DFT results

With vdW-DF3-opt1, we obtain for the SrCa8Bi6 (10-11) surface in R-3 (thickness t = 14.8 Å) a VBM depth below vacuum of 3.57 eV.
Calculations on the (10-11) surface of corundum-type V2O3 in R-3c (7.9 Å film) with hybrid DFT (HSE06) (remark: doubtful) yield a VBM depth below vacuum of 4.19 eV.
With TM, we obtain for a 2D form of Sn2TeS6 in P-31m (4 layers thick) a VBM depth below vacuum of 5.94 eV.
With HISS+SOC, we obtain for the Ba2MgAsSb (100) surface in Cmc21 (thickness t = 4.7 Å) a VBM depth below vacuum of 2.79 eV.
Calculations on a 2D form of tungstyl chloride in Cc (3 layers thick) with rVV10 yield a VBM depth below vacuum of 8.03 eV.
Calculations on the LuBiO3 (11-20) surface in R3c (thickness t = 8.8 Å) with DFT-PBEsol yield a VBM depth below vacuum of 5.40 eV.
Calculations on the (110) surface of TlCuHfS3 in Cmcm (3.5 Å film) with vdW-DF3-opt2 yield a VBM depth below vacuum of 4.67 eV.
With DFT-PBEsol, we obtain for the Ba3IrC3N3 (0001) surface in P63/m (thickness t = 5.7 Å) a VBM depth below vacuum of 2.16 eV.
With vdW-DF-cx, we obtain for a (100)-oriented film of Pb2SnS3 (approx. thickness: 8 Å, orientation: {110} (parent cubic basis), substitution: Zn for outermost Pb) a VBM depth below vacuum of 4.90 eV.
Calculations on a 2D form of TaMoReSe6 in Cm (3 layers thick) with optB88-vdW (remark: doubtful) yield a VBM depth below vacuum of 5.05 eV.
With DFT (r2SCAN), we obtain for the CoPTe (010) surface in Pca21 (thickness t = 5.8 Å) a VBM depth below vacuum of 5.11 eV.
With PBEsol+D3(BJ), we obtain for the (010) surface of Cs2Li3Br5 in C2/m (8.7 Å film) a VBM depth below vacuum of 6.05 eV.